Calculated properties

optB88-vdW//rev-vdW-DF2 run on the reaction Al(CH3)F2* → AlF2* + CH3* on Mo(321) (remark: the same calculation in rev-vdW-DF2 missed its lab check) finished: activation barrier from the adsorbed reactant = 0.14 eV, energy of the transition state relative to the gas-phase reactant = -2.27 eV